We ran DD-r²SCAN on the Au_Ga defect in monoclinic gallia (on the Ga site with 6 O neighbours at a mean 2.00 Å, net spin 0 μB at charge +2 and 1 μB at charge +1) and found that its ΔQ (+2/+1) is 2.20 amu^½ Å and its maximum atomic displacement between charge states +2 and +1 is 0.24 angstrom.

When the N_O–V_O center in monoclinic hafnium dioxide (No. 14) (on the O site with 4 Hf neighbours at a mean 2.20 Å and the O site with 4 Hf neighbours at a mean 2.20 Å, net spin 1 μB at charge 0 and 0 μB at charge -1, in a metastable form at charge 0) is calculated with HSE06 hybrid DFT, the ΔQ (0/-1) is 2.82 amu^½ Å and the maximum atomic displacement between charge states 0 and -1 is 0.10 angstrom.

When F on O's site next to a vacancy of O in alpha-quartz SiO2 (P3221) (net spin 0 μB at charge +3 and 1 μB at charge +2, in a metastable form at charge +3) is calculated with HSE06 hybrid DFT (remark: one charge is never the lowest (negative U); the pair isn't bound at some charges; an unsure charge correction), the ΔQ (+3/+2) is 4.67 amu^½ Å and the maximum atomic displacement between charge states +3 and +2 is 0.72 angstrom.

We ran r2SCAN meta-GGA on Ni on Ge's site in rutile GeO2 (P42/mnm) (net spin 1 μB at charge -1 and 2 μB at charge -2) and found that its ΔQ (-1/-2) is 1.09 amu^½ Å and its maximum atomic displacement between charge states -1 and -2 is 0.10 angstrom.